Computed values

Calculations on the gas-phase ion-pair formation e⁻ + Ti(NH2)(NMe2) → Ti(NH2)⁻ + NMe2⁺ (rearranged) + e⁻ with PBE0-D3(BJ)//ωB97X-D3(BJ) (remark: not checked against measurements; a structure keeps a stray imaginary mode) yield a 0 K thermochemical threshold energy of 8.77 eV.

Calculations on the reaction Rh(cod)(Cp)* → Rh(cod)* + (Cp)* on Rh(211) precovered with 7.9 O per nm² (1.78 nm² cell, cod: 1,5-cyclooctadiene) with harmonic transition-state theory on rev-vdW-DF2 (remark: this method missed its lab check on clean surfaces' barriers; the surface itself rearranges; the layer rearranges into a higher form than its reference, and a lower one may exist; an adsorbate's ring lies on the surface, and has nearly left its metal; may be too fast, as any rise to the separated fragments isn't counted) yield a log₁₀ of the forward rate constant k_f (s⁻¹) at 200 °C of 13.0, a log₁₀ of the forward rate constant k_f (s⁻¹) at 300 °C of 13.1 and a log₁₀ of the forward rate constant k_f (s⁻¹) at 400 °C of 13.1.

With TASK, we obtain for a regular As–As bond with 2 extra H near the interface of As-terminated In0.5Ga0.5As(001) capped by Al2O3 (1.2 Å inside In0.5Ga0.5As from interface 2, where its bottom As-terminated (001) surface meets Al2O3) (remark: one site in one model; shallow levels aren't counted) a lowest-energy charge state over the entire In0.5Ga0.5As bandgap of 0.00 e.

Calculations on Sb replacing Rh in RhSi (Pnma) (element-rich limits at μ_i = μ_i(pure element) or where a vacancy formation energy reaches zero, other compounds neglected) with optB86b-vdW on r2SCAN geometries (remark: not checked against measurements) yield a defect formation energy of dissolved Sb, Rh-rich chemical potentials, bulk Sb reference of 3.90 eV and a defect formation energy of dissolved Sb, Si-rich chemical potentials, bulk Sb reference of 2.33 eV.

Calculations on a Ru atom (bonded to 6 C, and to 2 Ru and 2 Al of the surface) of intact adsorbed RuCp2 on clean RuAl(110) (coverage 1.00 × 10¹⁴ cm⁻²) with RPBE ΔSCF on r2SCAN+rVV10 geometries (remark: its lab check passed, but had no case like this; partly dissociated, with a bond stretched by over 18%; its calibration, in a metal, may not carry over; at best metastable, as a reacted form is lower; less sure for a transition metal in a compound) yield a Ru 3d5/2 binding energy (referenced to the Fermi level, calibrated to one measured line) of 279.66 eV.

Calculations on Ge on Y's site next to a vacancy of O in cubic Y2O3 (Ia-3) (charge -2, spin 1/2, on the Y site with 6 O at a mean 2.28 Å, about C1 symmetry, nucleus: O with 3 Y at 2.15 to 2.23 Å, 3.29 Å from the atom with the most spin) with r2SCAN on HSE06 geometries (remark: in a test radical the isotropic part was over 25% off the all-electron value) yield a ¹⁷O A_iso of -18.2 MHz and an electron–nuclear dipolar coupling constant T for ¹⁷O (A∥ = A_iso + 2T) of -4.27 MHz.

Calculations on an O vacancy with 2 H atoms added near the interface between amorphous Al2O3 and β-Ga2O3(-201) (3.3 Å into β-Ga2O3 from interface 1) with DFT-HSE06 (remark: one site in one model; a metastable level; this method missed its lab check) yield a (+1/0) defect level above E_V of β-Ga2O3 of 2.54 eV.

With r2SCAN+rVV10, we obtain for the reaction Ge-Ge + HCl → Ge-Cl + H-Ge of one molecule with one Ge-Ge bond in amorphous-phase GeSe (single Ge–Ge bond (2.6 Å) chosen for a low TS energy, attacked Ge with 3 Se and 1 Ge neighbours, leaving Ge with 2 Se and 1 Ge neighbours at angles of 92° and 93° to the bond) (remark: a learned potential made the glass) a zero-point vibrational energy correction for the pre-reactive complex with respect to the separated molecule and glass of 0.02 eV.

Calculations on the Ta–Hf complex (Ta_Zr–Hf_Zr) in monoclinic ZrO2 (P21/c) (charge 0, spin 1/2, about C1 symmetry, nucleus: Zr with 7 O at 2.05 to 2.29 Å, 3.44 Å from the atom with the most spin) with PBEsol on HSE06 geometries (remark: hardly checked against measurements for such a metal; the isotropic part is numerically unsure by about 3 MHz; the isotropic part lacks core polarization) yield an a_iso(⁹¹Zr) of -13.0 MHz.

Calculations on the vacancy–N complex (Vac_P–N_P) in GaP (charge -1, C1 symmetry, local vibrational mode: the highest of 3) with DFT-r2SCAN yield a mode kinetic energy fraction on the defect N of 0.92, a squared amplitude of the normalized mass-weighted eigenvector on a Ga atom 2.04 Å from the defect N of 0.02 and an angle between ⟨110⟩ and the displacement of the defect N atom of 16 deg.

Calculations on *CH3CH(CH3)OH → *CH3CH(CH3)O + *H on (CH3)3CN*-precovered Mo(110), 2.9 (CH3)3CN* nm⁻² (lateral cell area: 1.75 nm²) with r2SCAN+rVV10//rev-vdW-DF2 (remark: the same calculation in rev-vdW-DF2 missed its lab check on clean surfaces' barriers; any barrier to entering the layer is left out) yield an apparent activation energy relative to the gas-phase reactant of -0.43 eV.

With detailed balance with unit sticking on optB88-vdW//rev-vdW-DF2, we obtain for cyclopenta-1,3-diene adsorbed on Al-terminated Ni2Al3(10-11) (remark: the same calculation in rev-vdW-DF2 missed its lab check on binding energies) a base-10 logarithm of the desorption rate constant in s⁻¹ at 200 °C of -3.0, a base-10 logarithm of the desorption rate constant in s⁻¹ at 300 °C of 0.7 and a base-10 logarithm of the desorption rate constant in s⁻¹ at 400 °C of 3.2.

With r2SCAN on HSE06 geometries, we obtain for Ni replacing Si in Si2N2O (Cmc21) (q = +1, S = 5/2, approximately C1 symmetry) a net unpaired spin on all nitrogen atoms combined of 2.55 electrons, a net unpaired spin on all nickel atoms combined of 1.95 electrons, a net unpaired spin on all oxygen atoms combined of 0.46 electrons and a net unpaired spin on all silicon atoms combined of 0.05 electrons.

With DFT-HSE06, we obtain for the vacancy–Si complex (Vac_Ga–Si_Ga) in ZnGaInO4 (P2/m) (ordered cation arrangement, net magnetization 1 μB (q = -1), 0 μB (q = -2), local-minimum rather than ground-state structure for q = -1) (remark: one charge is never the lowest (negative U); from an extrapolated curve; such barriers missed their lab check, and real ones can be far lower) a classical hole-capture energy barrier from the crossing of the configuration-coordinate curves, initial charge -2 of 0.20 eV.

Calculations on gaseous VO(OH)3 (name: trihydroxooxovanadium) with binary-encounter-Bethe (BEB) theory on G0W0 levels//ωB97X-D3(BJ) (remark: not checked against measurements) yield a peak total electron-impact ionisation cross-section of 11.1 Å² and a position of the maximum in the electron ionisation cross-section of 96 eV.

With ωB97X-D3(BJ), we obtain for the first-order saddle point of the gas-phase OAT reaction Mo(CH2CHCHCH2)2 + N2O -> MoO(CH2CHCHCH2)2 + N2 (triplet pathway) an absolute value of the imaginary frequency of 654 cm^-1, a d(Mo–N) of the additional bond between the reactants of 2.18 Å, a Mayer bond order of the extra molybdenum–nitrogen bond connecting the two reactant fragments of 0.32, a q_Hirshfeld (first reactant fragment) of 0.28 e and a N_α − N_β on the first reactant fragment of 1.02.

Calculations on P replacing O in β-Ga2O3 (C2/m) (O site with CN = 3, q = +1, Cs defect geometry) with DFT-r2SCAN yield a P-O bond distance at the defect site of 1.740 Å and a total spin magnetic moment of 0 Bohr magnetons.

With DFT-r2SCAN, we obtain for an O atom (bonded to 2 Ga and 1 Zn; 3.69 Å from the defect) at interstitial H (charge -1; as H on metal; nearest metals Zn at 1.6 Å, Ga at 1.8 Å, Ga at 2.4 Å, Ga at 2.8 Å and Ga at 2.9 Å) in amorphous oxide with a metal composition of In:Ga:Zn = 1:4:1 (remark: not checked against measurements; a learned potential made the glass; usually not the lowest form at this charge; includes a lasting rearrangement of the glass; without the cell's charged background, about 0.2 eV higher per unit of positive charge; with the core hole its sign may differ) an initial-state oxygen 1s core-electron binding energy minus its mean value in the film without defects of -0.37 eV and an initial-state O 1s core-level binding energy shift relative to the same atom in the defect-free structure of -0.21 eV.

With B3LYP-D4/C-PCM with no outer waters, we obtain for Co(C2H3O2)3(H2O)3⁻ (aq) (octahedral, quartet, ligand bound by 3 carboxyl O; ligand, in any protonation state: acetate) an O–H bond length for the most positively charged H of 0.969 Å, a ZPE correction of 592.2 kJ mol⁻¹ and a coordination number of Co of 6.

With PW6B95-D3(BJ)//ωB97X-D3(BJ), we obtain for the entrance-channel complex of the gas-phase W(CH3O)2Cl3 + CH3OH → W(CH3O)3Cl2 + HCl protolysis (multiplicity = 2) (remark: not checked against measurements; strong spin-orbit coupling is left out) a relative enthalpy at 298 K (vs. separated reactants) of -87.3 kJ mol⁻¹.

With HSE06 ΔSCF on r2SCAN geometries, we obtain for the vacancy–Zn complex (Vac_N–Zn_Ga) in GaN (charge 0, atom: N with 3 Ga at 1.91 to 1.94 Å and 1 Zn at 1.97 Å, 2.0 Å from the defect) (remark: such values missed their lab check) an E_B(N 1s) − E_B(N 1s, perfect crystal) of -0.37 eV.

Calculations on the removal of one surface atom as GaH2(g) on initially bare GaAs(110), after adsorbing 13.3 H per nm² (1.35 nm² cell) with rev-vdW-DF2//r2SCAN+rVV10 (remark: not checked against measurements; a rebuilt layer, which a real surface needn't reach; an upper bound) yield a ΔE_removal at the most favorable site found, with any ligands drawn from the surface of 3.38 eV.

Calculations on the attack of HF on Sn(CH3)(OH)2-OSn(OH)2CH3 (a cluster representing a tin-oxo resist) that breaks the Sn–O bond in water (extra explicit waters: 3, etchant: 1 M, path: new group binds to the metal first) with B3LYP-D4/C-PCM (remark: this method missed its lab check; the metal has fewer neighbors than in many solids, so may react far more easily than its film; the metal may hold too few waters; ωB97M-V's barriers on metals are below measured ones; forms with a further bridge, which can be much lower, were left out) yield an increase in Gibbs energy at 25 °C across the pair of points setting the barrier in ωB97M-V of 26.9 kJ mol⁻¹.

With DFT-PBEsol, we obtain for the open ledge with line direction [11-2] on the (111)-oriented surface of NiSi2 (CaF2 type, unreconstructed, intact Si-Ni-Si terrace layer, step height 1 layer, vicinal plane (597), terrace width 13.3 Å, 3rd lowest-energy edge (PBEsol, midpoint μ), min. CN = 4 at Ni, ΔN_Si = −1 per period vs. bulk + terraces, for Ni with CN = 4 (r_cut = 2.80 Å)) a displacement Δz from the ideal bulk site along the outward normal of the vicinal surface of -0.20 Å, an average relative bond-length change Δd/d_bulk of -4.8 % and a mean energy of the filled d states (E_F set to zero) of -2.32 eV.

Calculations on a Ga atom (with a share of the trapped electrons; neighbours O at 1.89, 1.89 and 1.91 Å; nearest metal In at 2.58 Å; 3.81 Å from the defect) at an O vacancy holding one H (charge -1; as H on metal; the missing O was bonded to 3 Ga; nearest metals Ga at 1.7 Å, Ga at 1.8 Å, Ga at 2.2 Å, In at 3.2 Å and Ga at 3.4 Å) in amorphous In-Ga oxide (In:Ga = 1:5) with LAK ΔSCF on r2SCAN geometries (remark: not checked against measurements; a learned potential made the glass; metals trap two of the electrons, and in HSE06 such forms are almost never as stable as charge +1; without the cell's charged background, about 0.2 eV higher per unit of positive charge) yield a Ga 2p XPS binding energy shift vs. the mean over Ga atoms in the defect-free film of -1.01 eV.

With HSE06 on r2SCAN geometries, we obtain for an In atom (bonded to 5 O at 2.07 to 2.20 Å) in amorphous In-Zn oxide (In:Zn = 1:2) (defect-free, quenched sample 4) (remark: such values missed their lab check, which had only other elements; a learned potential made the glass) a ¹¹⁵In quadrupolar coupling constant C_Q of -224 MHz.

Calculations on the surface reaction SiH4* + Br* ⟶ SiH3* + HBr* over Si-terminated NbSi2(10-12) with 6.5 nm⁻² of preadsorbed Br (lateral cell area: 1.53 nm²) with r2SCAN+rVV10//rev-vdW-DF2 (remark: not checked against measurements; the surface itself rearranges) yield a surface reaction energy ΔE, each adsorbate in its own cell of 0.47 eV.

Calculations on the vacancy–Al complex (Vac_N–Al_Si) in β-Si3N4 (3-fold Si-coordinated N site, mean distance 1.74 Å, total magnetic moment 1 μB for q = -1 and 0 μB for q = -2) with HISS (remark: the pair isn't bound at some charges; such values missed their lab check) yield a vertical transition energy for radiative electron capture, initial charge state -1 of 1.14 eV, a vertical absorption energy for exciting an electron from the defect at charge -2 to the conduction band of 3.08 eV, an E_em^vert (h⁺ capture, initial q = -2) of 3.55 eV and a vertical valence-band-to-defect transition energy, initial charge -1 of 5.49 eV.

With B3LYP-D4/C-PCM, we obtain for the H2O2-induced oxidation in water of the Si–Ge linkage in a Si(GeH3)(OH)2–GeH3 cluster representing SiGe (2 additional explicit water molecules, 1 M etchant, stepwise oxidation) (remark: this method missed its lab check; a lower path may exist; ωB97M-V's barriers for Ge and SiGe are far above those from measured etch rates) an increase in Gibbs energy at 25 °C across the pair of points setting the barrier in ωB97M-V of 101.9 kJ mol⁻¹.

With r2SCAN-D4/SMD//B3LYP-D4 with 12 explicit outer waters, we obtain for the aqueous complexation reaction [Cd(C2H3N3)(H2O)5]2+ + C2H3N3 = [Cd(C2H3N3)2(H2O)4]2+ + H2O (ligand, in any protonation state: 1,2,4-triazole) (remark: the same calculation in ωB97M-V/SMD missed its lab check; the method's mean absolute error on like measurements is 2.9 log units) a decadic logarithm of the complexation constant at 25 °C of 1.5.

With PBE0-D3(BJ)//ωB97X-D3(BJ), we obtain for gaseous Pt(CH3CH2O)F5 (remark: the singlet is spin-contaminated, so the true gap may be twice this; strong spin-orbit coupling is left out) an energy of the singlet state with respect to the triplet state of 4.3 kJ mol⁻¹.

Calculations on ZnEt2 adsorbed on bare anatase TiO2(001) (coverage 0.78 per nm², reacted: split into ZnC2H5 (on O and Ti) and C2H5 (on Ti), 1 Zn-C bond opened) with r2SCAN+rVV10 (remark: not checked against measurements; the real surface's reconstruction is left out; the surface is metastable, as it has a lower form; other products may be lower) yield an E_ads for reactive adsorption from the gas phase (negative if exothermic) of -2.28 eV.